{"compound": "monoclinic MgCu3S3Se", "space_group": "Pm, #6", "method": "DFT-PBE", "density of states within about 0.2 eV of the Fermi level [states/eV per atom]": 0.781}
{"compound": "orthorhombic InSbO2Te2", "space_group": "Cmmm, #65", "method": "SCAN", "density of states within about 0.2 eV of the Fermi level [states/eV per atom]": 0.283}
{"compound": "monoclinic Co3PdGe4", "space_group": "Pm, #6", "method": "DFT-PBE", "density of states within about 0.2 eV of the Fermi level [states/eV per atom]": 0.522}
{"compound": "WC-type NbN", "space_group": "P-6m2", "method": "LAK", "density of states within about 0.2 eV of the Fermi level [states/eV per atom]": 0.059}